DFT results

Crystal  Symmetry  Functional  Result
Cs2PbNpS4  P2/m  r2SCAN+rVV10  Bader partial charge averaged over Cs sites 0.79 e; Bader partial charge averaged over Pb sites 1.06 e; Bader partial charge averaged over Np sites 2.04 e; Bader partial charge averaged over S sites -1.17 e
ZrC5H5Br3  P-1  r2SCAN+rVV10  Bader partial charge averaged over Zr sites 2.16 e; Bader partial charge averaged over C sites -0.17 e; Bader partial charge averaged over H sites 0.11 e; Bader partial charge averaged over Br sites -0.61 e
Li4Fe5Sb3O16  Cm  r2SCAN+U  Bader partial charge averaged over Li sites 0.90 e; Bader partial charge averaged over Fe sites 1.74 e; Bader partial charge averaged over Sb sites 2.99 e; Bader partial charge averaged over O sites -1.33 e
γ-ZrNiH3  -  DFT-r2SCAN  Bader partial charge averaged over Zr sites 1.84 e; Bader partial charge averaged over Ni sites -0.29 e; Bader partial charge averaged over H sites -0.52 e
C16H14BrNO4  P21  r2SCAN+rVV10  Bader partial charge averaged over C sites 0.31 e; Bader partial charge averaged over H sites 0.08 e; Bader partial charge averaged over O sites -1.17 e; Bader partial charge averaged over N sites -1.27 e; Bader partial charge averaged over Br sites -0.06 e
ordered Mn3Fe3Ge0.5Si1.5  R-3m  DFT-r2SCAN  Bader partial charge averaged over Mn sites 0.39 e; Bader partial charge averaged over Fe sites -0.24 e; Bader partial charge averaged over Ge sites -0.33 e; Bader partial charge averaged over Si sites -0.18 e
TlGa2F9  P321  DFT-r2SCAN  Bader partial charge averaged over Tl sites 2.03 e; Bader partial charge averaged over Ga sites 2.24 e; Bader partial charge averaged over F sites -0.72 e
Rh3Ga  Pmmn  DFT-r2SCAN  Bader partial charge averaged over Rh sites -0.22 e; Bader partial charge averaged over Ga sites 0.65 e
Ba3SrNb2O9  P63/mmc  DFT-r2SCAN  Bader partial charge averaged over Ba sites 1.61 e; Bader partial charge averaged over Sr sites 1.62 e; Bader partial charge averaged over Nb sites 2.77 e; Bader partial charge averaged over O sites -1.33 e
Ni3Cu4Zn  C2/m  DFT-r2SCAN  Bader partial charge averaged over Ni sites -0.09 e; Bader partial charge averaged over Cu sites 0.01 e; Bader partial charge averaged over Zn sites 0.23 e
Ce2Zn17  R-3m  DFT-r2SCAN  Bader partial charge averaged over Ce sites 1.38 e; Bader partial charge averaged over Zn sites -0.16 e
La2Y2CSb2  I4/mmm  r2SCAN+rVV10  Bader partial charge averaged over La sites 1.40 e; Bader partial charge averaged over Y sites 1.63 e; Bader partial charge averaged over C sites -2.18 e; Bader partial charge averaged over Sb sites -1.94 e
WNi  P21/m  DFT-r2SCAN  Bader partial charge averaged over W sites 0.40 e; Bader partial charge averaged over Ni sites -0.40 e
SrNb2F11  Ibam  DFT-r2SCAN  Bader partial charge averaged over Sr sites 1.78 e; Bader partial charge averaged over Nb sites 2.98 e; Bader partial charge averaged over F sites -0.70 e
Ba4Au3In  Pmm2  DFT-r2SCAN  Bader partial charge averaged over Ba sites 1.17 e; Bader partial charge averaged over Au sites -1.27 e; Bader partial charge averaged over In sites -0.86 e
GeAt2  R-3m  r2SCAN+rVV10  Bader partial charge averaged over Ge sites 0.58 e; Bader partial charge averaged over At sites -0.29 e
NiPt  Cmm2  DFT-r2SCAN  Bader partial charge averaged over Ni sites 0.33 e; Bader partial charge averaged over Pt sites -0.33 e
Ag3HfS4  P-43m  r2SCAN+rVV10  Bader partial charge averaged over Ag sites 0.40 e; Bader partial charge averaged over Hf sites 1.98 e; Bader partial charge averaged over S sites -0.80 e
Hf2ZrPd3  Cmmm  DFT-r2SCAN  Bader partial charge averaged over Hf sites 1.62 e; Bader partial charge averaged over Zr sites 1.43 e; Bader partial charge averaged over Pd sites -1.56 e
Ba2CrH6  Fm-3m  DFT-r2SCAN  Bader partial charge averaged over Ba sites 1.39 e; Bader partial charge averaged over Cr sites 1.07 e; Bader partial charge averaged over H sites -0.64 e
ordered Cs0.5Li0.5GdS2  Cmcm  r2SCAN+rVV10  Bader partial charge averaged over Cs sites 0.78 e; Bader partial charge averaged over Li sites 0.87 e; Bader partial charge averaged over Gd sites 1.94 e; Bader partial charge averaged over S sites -1.38 e
Ta4W3Pd  Pmmm  DFT-r2SCAN  Bader partial charge averaged over Ta sites 0.84 e; Bader partial charge averaged over W sites -0.72 e; Bader partial charge averaged over Pd sites -1.19 e
Fe6O5F7  C2  r2SCAN+U  Bader partial charge averaged over Fe sites 1.92 e; Bader partial charge averaged over O sites -1.21 e; Bader partial charge averaged over F sites -0.79 e
La2CoNi3As4  P-4m2  DFT-r2SCAN  Bader partial charge averaged over La sites 1.55 e; Bader partial charge averaged over Co sites 0.06 e; Bader partial charge averaged over Ni sites -0.15 e; Bader partial charge averaged over As sites -0.68 e